- Zr₂Br₅Cl [Amm2]: r2SCAN+D3(BJ) average volume per atom 30.5 Å^3/atom
- HgCd4S2Te3 [R3m]: MACE-MPA-0 (machine-learned potential) average volume per atom 32.5 Å^3/atom
- SrAgZnSi2 [I-4m2]: SCAN calculated band gap 0.00 eV
- NiTe (nickel monotelluride) [R3m]: PBEsol+DMFT largest local d moment surviving at long times in the paramagnet 0.076 Bohr magnetons, instantaneous d-shell moment (maximum over sites) 0.989 Bohr magnetons, effective mass enhancement 1.293
- Lu3HfPd4 [Cm]: PET-OMat-S (machine-learned potential) (remark: without LO-TO splitting) highest Γ-point phonon frequency 154 cm^-1
- Sc₃GaSeTe₅ [Pm]: HSE (remark: doubtful) calculated minimum vertical band gap 0.803 eV
- AgY₂ [I4/mcm]: vdW-DF3-opt1 calculated band gap 0.00 eV
- CaTi2O5 [C2]: MACE-MPA-0 (machine-learned potential) formation energy from the elements -3.24 eV atom⁻¹